Computed values

Q: What does rev-vdW-DF2 give for the reaction MoO2Br2* → MoO2Br* + Br* on Mo(321) precovered with 6.3 Br per nm² (1.11 nm² cell) (remark: the saddle has no imaginary mode on a rigid slab; the layer rearranges into a higher form than its reference, and a lower one may exist)?
A: The transition-state Mo–Br bond length for the bond being broken is 3.53 Å, the q<sub>Bader</sub>(ads) at the TS is -1.98 e and the zero-point energy correction to the forward activation energy is -0.01 eV.